r2SCAN+rVV10 run on (101) surface of α-cristobalite SiO₂ with a single-silanol density of 4.9 nm⁻², C atom (in C9H17HfN2O3; bonded to H and 2 C; C-C 1.34 to 1.49 Å) of the adsorbed product of the step O-Hf(C5H5)(NMe2)2* + O3 → O-Hf(NMe2)2(C5H5O3)* (earlier: HfCp(NMe2)3 binds at O-H and loses NMe2 as HNMe2), θ = 0.61 nm⁻² (remark: the product may have lower forms) finished: r(C-H) = 1.08 angstrom, height above the topmost non-hydrogen atom of the adsorbate-free surface = 2.3 angstrom
r2SCAN run on amorphous In-Ga-Zn oxide (In:Ga:Zn = 1:1:4), Zn atom (neighbours O at 1.87, 2.03 and 2.24 Å; H at 1.60 Å; nearest metal Ga at 2.69 Å; 1.6 Å from the defect) at interstitial H (charge -1; as H on metal; nearest metals Zn at 1.6 Å, Zn at 1.7 Å, Zn at 2.9 Å, Ga at 3.2 Å and In at 3.5 Å) (remark: not checked against measurements; a learned potential made the glass; usually not the lowest form at this charge; includes a lasting rearrangement of the glass; without the cell's charged background, about 0.2 eV higher per unit of positive charge; with the core hole its sign may differ) finished: initial-state Zn 1s binding energy relative to the average for zinc in the defect-free film = 0.67 eV, Zn 1s BE shift (initial state only, same atom, defective minus pristine) = 0.86 eV